revPBE predicts that the (110) surface of copper aluminum ditelluride [I4̄2d, #122] (t_film = 4.3 Å) has an ionization energy of 5.20 eV. WC gives the (111) surface of TaRu₃ [Pm3̄m, #221] (t_film = 8.9 Å) a workfunction of 4.82 eV. DFT (LDA) gives the (100) surface of Na₃BiO₄ [I4̄2m, #121] (t_film = 7.9 Å) an ionization energy of 5.84 eV. DFT-PBE predicts that vacancy-ordered double perovskite cesium tin(IV) iodide has a calculated minimum direct energy gap of 0.266 eV. PBE+D3(BJ) gives GaAl₃As₃Sb [Cm, #8] a calculated Eg of 1.01 eV. DFT (LDA) gives a 2D slab of indium monosulfide [C2/m, #12] (3 ML) an orientationally averaged effective hole mass (harmonic average) of 1.280 mₑ. MACE-MPA-0+D3(BJ) (machine-learned potential) gives the (100) surface of Th2S3-type Ti2O3 [Pnma] (11.8 Å film) a γ_surf of 1.45 J m-2. DFT-r2SCAN predicts that cadmium incorporated on the zinc sublattice (CdZn) (next to 1 S and 3 Se) in ordered ZnS₀.₅Se₀.₅ [P3m1, #156] (1/18 substitution) has a unit-cell parameter a of 3.918 angstrom, a c of 6.443 angstrom, an average distance from the dopant site to its 4 nearest neighbors of 2.566 angstrom and a relative variation of the volume per atom of 1.420 %.